DFT results

NbIn3N4 in Pm-3m, neutral Nb-on-In antisite, 32-atom cell by GGA-PBEsol => average outward displacement of the defect's nearest neighbors -0.077 Å, displacement d_max of the most displaced host atom 0.310 Å
YScGa2N4 in C2/m by GGA-PBEsol => lattice constant a 5.528 Å, length of lattice vector b 3.192 Å, c-axis lattice parameter 10.18 Å, crystal density 6.189 g/cm^3, mean nearest-neighbour distance 2.205 Å, mean nearest-neighbour (NN) distance of scandium for a coordination number of 6 2.229 Å
Co3Pt2Cu3 in P4mm by GGA-PBEsol => E_f 0.0 eV per atom
HfNbTi2O8 in Cmm2, neutral Ti vacancy (site 2 of 2), 24-atom cell, from the pure elements by MACE-MPA-0 (machine-learned potential) => formation enthalpy 8.8 eV
Ta3WS8, sheet by GGA-PBE => E_f -1.0 eV per atom
geikielite (magnesium titanate) in R-3, (0001)-oriented surface, film thickness 4.6 Å by GGA-PBEsol => mean nearest-neighbour distance 1.899 Å, film thickness (nucleus to nucleus) 3.093 Å, min. internuclear distance 1.897 Å
Fe2AsI in P4mm by LDA => net magnetic moment μ 1.2 μ_B/atom
CeCu2SiGe in I4mm by r²SCAN => theoretical band-gap energy 0.0 eV
KTiS2(11-20) slab in R-3m, film thickness 7.3 Å by GGA-PBEsol => net magnetic moment μ 0.2 μ_B/atom
Zr2Al in I4/mcm, (101) surface, 4.2 Å film by GGA-PBE => mean nearest-neighbour distance 2.832 Å, film thickness (nucleus to nucleus) 2.529 Å, min. internuclear distance 2.803 Å
InAlAsSb in Pmm2 by PET-OMAD-S (machine-learned potential) => K0 52 GPa
η-AuSn4(001) slab in Ccce, film thickness 6.5 Å by GGA-PBEsol => γ_surf 0.6 J/m²